Computed values

Compound & Symmetry & System & Theory & Remark & Result \\
\hline
C3H20N4Te10 & Fmm2 & - & LDA & doubtful & hole effective mass m$_{h}$* harmonically averaged over directions 2.889 mₑ \\
SnCuNi$_{2}$ & Fm$\bar{3}$m & +3% strain along [110], no Poisson relaxation & rev-vdW-DF2 & - & DOS within ~0.2 eV of E$_{F}$ 0.554 states/eV per atom; average v$_{F}$ 6.090 10⁵ m/s \\
Ag$_{4}$HfSc$_{3}$ & I4/mmm & I4/mmm atomic arrangement with 50% mixed pairs & TM & doubtful: it includes the strain energy of another functional's geometry & energy relative to the P4/mmm ordering 6.630 meV per atom \\
orthorhombic WB & - & ε_[010] = +0.8%, uniaxial & LAK & - & DOS within ~0.2 eV of E$_{F}$ 0.365 states/eV per atom; average v$_{F}$ 7.035 10⁵ m/s \\
BeSe2 & Pnnm & at 6 GPa & optB86b-vdW & - & calculated band gap 0.00 eV \\
TaYN$_{2}$O & Pmc2$_{1}$ & - & r2SCAN & - & atomic volume 13.1 Å³/atom \\
HfTi3O8 & Cm & -2% biaxial strain in the (100) plane & r2SCAN & - & atomic volume 11.9 Å³/atom \\
KHF$_{2}$ & P6$_{3}$/mmc & - & SevenNet-0 (machine-learned potential) & - & C44 2.50 GPa; Poisson's ratio (Voigt–Reuss–Hill average) 0.391; isotropic aggregate V$_{P}$ 3.680 km s⁻¹; transverse sound velocity v$_{t}$ of the polycrystalline aggregate 1.558 km s⁻¹; elastic-constant Debye temperature T$_{D}$ 200.6 K \\
Al$_{2}$AgLiSe$_{4}$ & I$\bar{4}$ & - & HISS & - & calculated lowest direct bandgap 3.723 eV; hole effective mass m$_{h}$* harmonically averaged over directions 1.323 mₑ; isotropic shear modulus μ (Hill approximation) 20.80 GPa; Hill-averaged Young's modulus 54.77 GPa; C11 69.40 GPa; C12 36.84 GPa \\
HfSc$_{3}$N$_{4}$ & Cmmm & ε_[001] = -3%, uniaxial & TM & - & DOS within ~0.2 eV of E$_{F}$ 0.139 states/eV per atom \\
SnBa$_{5}$S$_{6}$ & C2/m & - & PBEsol & - & ΔH$_{f}$ -1.85 eV per atom \\
CaCu2SiTe3S & Pc & - & M06-SX & - & optical absorption threshold at 10 per micron 2.853 eV; reflectivity at 589 nm 24.88 %; refractive index at 589 nm 2.991; extinction coefficient k at 589 nm 0.000; refractive index at 193 nm 2.201; extinction coefficient k at 193 nm 1.808 \\